DFT results

Calculations on Cu4AuAl in C2/m with DFT (r2SCAN) yield an interband ε2 (3 eV) of 9.1 and an interband ε2 (5 eV) of 5.1.

Calculations on TbCu₄Al₈ in I4/mmm with DFT (r2SCAN) yield an interband ε2 (3 eV) of 22 and an interband ε2 (5 eV) of 6.5.

Calculations on FePt₆Au in P4/mmm with DFT (r2SCAN) yield an interband ε2 (3 eV) of 12 and an interband ε2 (5 eV) of 5.0.

With DFT (r2SCAN), we obtain for ScNi₈ in I4/mmm an interband ε2 (0.5 eV) of 88, an interband ε2 (0.75 eV) of 55, an interband ε2 (1 eV) of 44, an interband ε2 (1.25 eV) of 35, an interband ε2 (1.5 eV) of 33 and an interband ε2 (2 eV) of 23.

With DFT (r2SCAN), we obtain for NiRhAs₄ in P2₁/c an interband ε2 (3 eV) of 19 and an interband ε2 (5 eV) of 9.8.

Calculations on LaIrGe₃ in I4mm with DFT (r2SCAN) yield an interband ε2 (0.5 eV) of 22, an interband ε2 (0.75 eV) of 25, an interband ε2 (1 eV) of 26, an interband ε2 (1.25 eV) of 20, an interband ε2 (1.5 eV) of 28 and an interband ε2 (2 eV) of 23.

Calculations on BaPd₄Ag₂ in I4/mmm with DFT (r2SCAN) yield an interband ε2 (3 eV) of 14 and an interband ε2 (5 eV) of 5.0.

Calculations on Sr₂CaSn₈ in C2/m with DFT (r2SCAN) yield an interband ε2 (0.5 eV) of 54, an interband ε2 (0.75 eV) of 44, an interband ε2 (1 eV) of 38, an interband ε2 (1.25 eV) of 30, an interband ε2 (1.5 eV) of 26 and an interband ε2 (2 eV) of 24.

With DFT (r2SCAN), we obtain for type-II clathrate CsNa₂Ge₁₇ an interband ε2 (0.5 eV) of 54, an interband ε2 (0.75 eV) of 20, an interband ε2 (1 eV) of 8.2, an interband ε2 (1.25 eV) of 3.9, an interband ε2 (1.5 eV) of 2.4 and an interband ε2 (2 eV) of 3.2.

Calculations on Hf₂ZrO in Pnna with DFT (r2SCAN) yield an interband ε2 (0.5 eV) of 28, an interband ε2 (0.75 eV) of 22, an interband ε2 (1 eV) of 26, an interband ε2 (1.25 eV) of 24, an interband ε2 (1.5 eV) of 25 and an interband ε2 (2 eV) of 19.

Calculations on Ta₆Mo₅Si in Immm with DFT (r2SCAN) yield an interband ε2 (3 eV) of 22 and an interband ε2 (5 eV) of 17.

With DFT (r2SCAN), we obtain for Ni₄GaB in Immm an interband ε2 (3 eV) of 7.6 and an interband ε2 (5 eV) of 7.8.

With DFT (r2SCAN), we obtain for Ca₂InBiN in P4/mmm an interband ε2 (0.5 eV) of 1.0, an interband ε2 (0.75 eV) of 3.1, an interband ε2 (1 eV) of 6.0, an interband ε2 (1.25 eV) of 13, an interband ε2 (1.5 eV) of 10 and an interband ε2 (2 eV) of 23.

With r²SCAN+rVV10, we obtain for Ba₂Sr₄Sb₃F₂ in I4/mmm an interband ε2 (0.5 eV) of 2.3, an interband ε2 (0.75 eV) of 2.9, an interband ε2 (1 eV) of 6.4, an interband ε2 (1.25 eV) of 2.0, an interband ε2 (1.5 eV) of 1.7 and an interband ε2 (2 eV) of 2.0.

Calculations on Pd₄Cu₅ in Immm with DFT (r2SCAN) yield an interband ε2 (3 eV) of 10 and an interband ε2 (5 eV) of 6.3.

Calculations on Sr2Mg2Zn15 in R-3m with DFT (r2SCAN) yield an interband ε2 (3 eV) of 11 and an interband ε2 (5 eV) of 3.2.